With r2SCAN, we obtain for Mo6Ni3GaN2 in #4 a shear modulus of elasticity of 132 GPa and a Young's modulus E of 343 GPa.